crystal & symmetry & functional & mean Cr-site bond distance (CN = 2) [angstrom] \\
\hline
Ta5CrC3Si3 & Cm & PBEsol & 2.108 \\